crystal & case & theory & d$_{min}$(H–Mo), adsorbate H to surface Mo [angstrom] \\
\hline
H adatom on the Mo(110) surface with an initial N areal density of 8.0 nm⁻² & surface cell area 1.12 nm² & rev-vdW-DF2 & 1.89 \\